compound & method & Hirshfeld atomic charge of aluminum in product 1 [e] & new C–H bond length in the second product [angstrom] & Mayer bond order of the second product's new carbon–hydrogen bond & Hirshfeld charge at the C center of the second product [e] \\
\hline
the gas-phase abstraction Al(CH3)2Cl + CF3 → Al(CH2)(CH3)Cl + CHF3 & ωB97X-D3(BJ) & 0.55 & 1.10 & 0.99 & 0.21 \\